{"compound": "a-InGaZnO4 (cooling rate 270 K/ps)", "system": "O atom (bonded to 1 In, 2 Ga and 1 Zn; 3.73 Å from the defect) at interstitial H (charge -1; as H on metal; nearest metals In at 1.8 Å, In at 2.8 Å, Zn at 3.1 Å, Ga at 3.1 Å and Zn at 3.3 Å)", "method": "LAK on r2SCAN geometries", "remark": "such values missed their lab check; a learned potential made the glass; usually not the lowest form at this charge", "C_Q(¹⁷O) [MHz]": 3.22}
{"compound": "glassy Ga2O3", "system": "O atom (bonded to 3 Ga at 1.85 to 1.94 Å), defect-free, quenched sample 2", "method": "r2SCAN with semicore states", "remark": "such values missed their lab check; a learned potential made the glass", "C_Q(¹⁷O) [MHz]": 5.47}
{"compound": "a-InGaZnO (In:Ga:Zn = 1:2:1)", "system": "O atom (bonded to 2 In, 1 Ga and 1 Zn; to 1 In, 1 Ga and 1 Zn without the defect; 2.58 Å from the defect) at an O vacancy holding two H (charge +2; as one H on metal and a hydroxyl; the missing O was bonded to 2 In, 1 Ga and 1 Zn; nearest metals Zn at 2.0 Å, Ga at 2.1 Å, In at 2.5 Å, In at 2.9 Å and Ga at 3.2 Å)", "method": "r2SCAN", "remark": "such values missed their lab check; a learned potential made the glass", "C_Q(¹⁷O) [MHz]": 1.75, "EFG asymmetry parameter η": 0.82}
{"compound": "amorphous In-Ga-Zn oxide (In:Ga:Zn = 10:1:1)", "system": "O atom (bonded to 3 In and 1 Zn at 1.91 to 2.22 Å), defect-free, quenched sample 3", "method": "r2SCAN", "remark": "such values missed their lab check; a learned potential made the glass", "C_Q(¹⁷O) [MHz]": 1.79, "EFG asymmetry parameter η": 0.36}